## Nb2CrSe4 (space group C2/m), +2% uniaxial strain along [100]
GFN1-xTB (tight binding) results
theoretical E_gap: 0.0 eV

## tetragonal YAgOS (space group I-4m2, no. 119), under 2 GPa pressure
DFT (PBE) results
relative volume variation: -2.467 %